## NiO3Pt(11-20) surface in #148, 5.1 Å thick film
AM05 results
remark: not the ground state
computed band gap: 0.0 eV

## Ba2CdS3 in #62, calcium-for-barium substitution (10-fold site), on 1 of 16 sublattice sites
DFT-r2SCAN results
lattice constant a: 8.970 Å
lattice parameter b: 4.361 Å
c lattice constant: 17.23 Å
avg. dopant–NN distance (10 neighbors): 3.386 Å
per-atom volume change ΔV/V0: -1.151 %

## CdHgS3Zn in #25, neutral hydrogen interstitial, 24-atom supercell, referenced to the pure elements
DFT-HSE06 results
remark: doubtful: it includes the strain energy of another functional's geometry
energy of formation: 1.9 eV

## Ga6Al2N5P3 in Cm, neutral Cu interstitial, 32-atom cell
DFT-PBEsol results
near-Fermi-level density of states (DOS, window half-width ≈ 0.4 eV): 0.092 states/eV per atom

## CGeSi2(010) surface in #8, 6.6 Å thick film
DFT-r2SCAN results
conduction band minimum below the vacuum level: 4.4 eV

## AlGa2Pd4Sc in #166
DFT-PBEsol results
elastic modulus C33: 201.1 GPa
elastic modulus C44: 32.48 GPa
Poisson's ratio from the Hill-averaged bulk and shear moduli: 0.380
polycrystalline longitudinal sound velocity: 4.784 km s⁻¹
polycrystalline shear wave velocity: 2.103 km s⁻¹
Debye temperature from elastic wave velocities: 287.1 K

## AlLa3Pd6Zn2 in #164
DFT-HSE06 results
near-Fermi-level density of states (DOS, window half-width ≈ 0.4 eV): 0.405 states/eV per atom

## LiMn2Se6Zr in #164, neutral zirconium self-interstitial, 30-atom host supercell
PBEsol+DMFT results
largest screened d-shell local moment in the paramagnetic phase: 4.322 Bohr magnetons
maximum equal-time d-shell moment: 4.384 Bohr magnetons

## Fe4TiZn in #216, neutral iron antisite on the zinc site, 24-atom host supercell
AM05 results
remark: doubtful
near-Fermi-level density of states (DOS, window half-width ≈ 0.4 eV): 0.876 states/eV per atom
electron spin polarization in an energy window around EF: -13.48 %
net spin magnetization integrated over the cell: 28.94 Bohr magnetons
maximum local spin moment: 2.861 Bohr magnetons

## CsO2Tl in #166, neutral missing thallium atom, 28-atom supercell, referenced to the pure elements
DFT-r2SCAN results
energy of formation: 6.1 eV

## AlNaP2S6 in #43, bromine-for-sulfur substitution (site 2 of 3), on 1 of 24 sublattice sites
HISS results
computed largest gap near EF: 1.799 eV
computed E_LUMO − E_HOMO: 1.799 eV
net spin magnetization integrated over the cell: 1 Bohr magnetons
maximum local spin moment: 0.253 Bohr magnetons

## Br2Cl4Cs2Te in #139, neutral bromine antisite on the chlorine site, 36-atom supercell, referenced to the pure elements
DFT (LDA) results
remark: doubtful: it includes the strain energy of another functional's geometry
energy of formation: 0.0 eV

## S3Se5 in #1
rev-vdW-DF2 results
theoretical density: 3.827 g cm⁻³
mean distance to the closest neighbouring atom: 2.200 Å
lattice constant a: 5.517 Å
lattice parameter b: 6.346 Å
c lattice constant: 6.391 Å
average distance between Se and its 2 nearest neighbours: 2.324 Å

## Ag3K2RbSb2 in #166, cadmium-for-silver substitution, on 1 of 12 sublattice sites
DFT-r2SCAN results
remark: doubtful
ΔE_sub: 0.6 eV

## BeTe3Zn2, slab model of the (100) surface, thickness ≈ 8 Å, indexed as {110} in the underlying cubic cell, S substituted for the outermost Te
DFT (LDA) results
conduction band minimum below the vacuum level: 4.4 eV

## Mo2V(010) surface in #11, 10.9 Å thick film
DFT-HSE06 results
work function Φ: 4.6 eV

## BaVS3, (110) film, about 11 Å thick, with Se for the outermost S
DFT-r2SCAN results
net spin moment: 0.1 μB per atom

## AgSn2As3 in Cc, Ge substituting for As (site 1 of 3), 1 in 18
DFT-HSE06 results
computed E_LUMO − E_HOMO: 0.000 eV

## SrZnBiSb in I4/mmm, (100) surface, 6.7 Å film
DFT-r2SCAN results
work function Φ: 4.0 eV

## TiAl3-type Pd3Ta, beryllium-for-palladium substitution (site 2 of 2), on 1 of 27 sublattice sites
DFT-r2SCAN results
ΔE_sub: 1.0 eV

## AlBaPdZn(11-20) surface in #160, 6.5 Å thick film
DFT (LDA) results
work function Φ: 2.6 eV

## AsS2Sc3 in #71, neutral arsenic self-interstitial, 30-atom host supercell
rMS-RPBEl results
near-Fermi-level density of states (DOS, window half-width ≈ 0.4 eV): 0.398 states/eV per atom

## Ba5InPt2 in #69, zinc-for-indium substitution, on 1 of 4 sublattice sites
r2SCAN+SOC results
remark: doubtful: it includes the strain energy of another functional's geometry
ΔE_sub: 1.1 eV

## AgInSe3Sn in #63
DD-r2SCANH results
computed largest gap near EF: 1.254 eV
computed E_LUMO − E_HOMO: 1.254 eV